SrAs2P [C2/m] by r²SCAN => ⟨q_Bader⟩(Sr) 1.45 e, ⟨q_Bader⟩(As) -0.58 e, ⟨q_Bader⟩(P) -0.29 e
K6CoSe4 [P63mc] by r2SCAN+rVV10 => ⟨q_Bader⟩(K) 0.78 e, ⟨q_Bader⟩(Co) 0.76 e, ⟨q_Bader⟩(Se) -1.36 e
Na3SbO(PO4)2 [P212121] by r²SCAN => ⟨q_Bader⟩(Na) 0.90 e, ⟨q_Bader⟩(Sb) 3.16 e, ⟨q_Bader⟩(P) 3.86 e, ⟨q_Bader⟩(O) -1.51 e
RbNa2CrO4 (rubidium sodium chromium oxide) [I-42m] by r2SCAN+U => ⟨q_Bader⟩(Rb) 0.85 e, ⟨q_Bader⟩(Na) 0.88 e, ⟨q_Bader⟩(Cr) 2.08 e, ⟨q_Bader⟩(O) -1.17 e